Computed values

We ran our DFT code (r²SCAN) on GaAs grown in a hydrogen ambient (10^−1 bar, 600 °C, anion share 0.5) with Mg at a doping level of 10^15.4 cm⁻³ and given a post-growth anneal at 450 °C and found that its log10 of the p-type carrier density in 1/cm³ is 15.40 and its supersaturation in energy terms is -0.862 eV.
We ran HSE (25% exact exchange in Si, 33% in Ge) defect energies with mass action on Si, doped with 10^16.95 cm⁻³ Zn and 10^16.56 cm⁻³ P, grown at 1100 °C and found that its log10 of the p-type carrier density in 1/cm³ is 16.47 and its supersaturation in energy terms is 0.271 eV.
We ran VASP (PBEsol) on Ge, doped with 10^20.07 cm⁻³ Ga, grown at 850 °C and found that its log10 of the p-type carrier density in 1/cm³ is 20.07.
We ran HSE (33% exact exchange) defect energies in mass action on SnS, doped with 10^20.35 cm⁻³ Na, grown at 700 °C with anion share 1 and found that its log10 of the p-type carrier density in 1/cm³ is 20.35, its log10 of the number of compensating elementary charges per cm³ is 17.93 and its supersaturation in energy terms is 0.0620 eV.
When SnO co-doped with 10^19.56 cm⁻³ Na and 10^19.4 cm⁻³ Pb and grown at 300 °C with an anion share of 1 is calculated with VASP (PBEsol with hybrid band edges), the log10 of the p-type carrier density in 1/cm³ is 19.42, the log10 of the number of compensating elementary charges per cm³ is 14.07, the log10 dopant solubility [cm^-3] is 17.50 and the supersaturation in energy terms is 0.379 eV.
When GaP, doped with 10^18.2 cm⁻³ C, grown at 1000 °C with anion share 0 and 10^−1.5 bar of hydrogen, annealed at 375 °C is calculated with VASP (PBEsol), the log10 of the p-type carrier density in 1/cm³ is 18.10, the acceptor ionization energy is 0.0392 eV and the supersaturation in energy terms is 0.424 eV.
When ZnTe with 5% CdTe, doped with 10^19.75 cm⁻³ P, grown at 1000 °C with anion share 0.2 is calculated with VASP (PBEsol with hybrid band edges), the log10 of the p-type carrier density in 1/cm³ is 19.65, the log10 dopant solubility [cm^-3] is 19.38 and the supersaturation in energy terms is 0.179 eV.
When the 4H polytype of SiC containing 10^18 Al dopant atoms/cm³ after growth at 1800 °C with anion share 0.8 is calculated with VASP (PBEsol with hybrid band edges), the log10 of the p-type carrier density in 1/cm³ is 15.88, the log10 of the number of compensating elementary charges per cm³ is 13.92, the log10 dopant solubility [cm^-3] is 19.77 and the supersaturation in energy terms is -1.27 eV.